Computed values

When Hf1 Pd1 Sb1 (space group P-62m, No. 189) (+0.5% (0001) biaxial strain) is calculated with HSE, the theoretical E_gap is 0.00 eV. When H6 K2 Ni1 Pd1 (space group P-3m1, No. 164) is calculated with GGA-PBEsol, the theoretical E_gap is 0.00 eV. When TiSnPtTe6 (space group Cm) (-3.6% biaxial strain in the (010) plane, other dimensions held) is calculated with LDA, the theoretical E_gap is 0.00 eV. When Zr8W (space group I4/mmm) (+1% biaxial strain in the (001) plane) is calculated with r²SCAN, the theoretical E_gap is 0.00 eV. We ran HISS on Ba1 Pt1 (space group P63/mmc, No. 194) and found that its theoretical E_gap is 0.00 eV. We ran r²SCAN on Cs1 Na2 P1 (space group R3m, No. 160) and found that its theoretical E_gap is 0.36 eV. When Ni4 Pt7 (space group P-1, No. 2) (+2% (010) biaxial strain) is calculated with PBEsol+DMFT, the theoretical E_gap is 0.00 eV. When C6 F4 S4 (space group P21/c, No. 14) is calculated with evGW@r2SCAN, the theoretical E_gap is 3.56 eV. When Fe1 Ga2 Mn1 Ni4 (space group P4/mmm, No. 123) (+1% strain applied along the [001] axis) is calculated with HSE (remark: doubtful: it relaxed to a cell whose proportions differ from the given one's by over 8%), the theoretical E_gap is 0.00 eV. When Bi4P2Se3 (space group P-3m1) is calculated with HSE06+D3, the theoretical E_gap is 0.72 eV. When ordered Si0.5Sn0.5 (space group P4122, No. 91) (applied [100]–[001] shear of +3.6%) is calculated with rSCAN, the theoretical E_gap is 0.00 eV. We ran HSE on Al1 Ru1 Ti1 (space group Pmma, No. 51) and found that its theoretical E_gap is 0.00 eV.